Calculated properties

Calculations on an Al_S⁰ center (site 2 of 3) in Li₅AlS₄ (space group P2₁/m) (40-atom supercell, elemental reference states) with DFT (PBEsol) yield a formation energy E_f of 5.97 eV.
Calculations on a V_Sb⁰ center in Ti₂TaSb (space group P4₂/mmc) (32-atom supercell, elemental reference states) with DFT (PBEsol) yield a formation energy E_f of 4.82 eV.
Calculations on a V_Sn⁰ center (site 2 of 3) in Ba₂AgZn₃Sn₄ (space group P4̄m2) (30-atom supercell, elemental reference states) with HSE06 hybrid DFT (remark: doubtful: it includes the strain energy of another functional's geometry) yield a formation energy E_f of 0.65 eV.
With PET-OMat-S (machine-learned potential), we obtain for a Si_Ir⁰ center in SrIr₂Si₂ (space group I4/mmm) (45-atom supercell, elemental reference states) a formation energy E_f of 2.34 eV.